DFT results

According to PET-MAD-S 1.6 (machine-learned potential), RuOs [C2/m] has a ΔE_mix vs. P63/mmc Os and P63/mmc Ru of 2.216 meV/atom.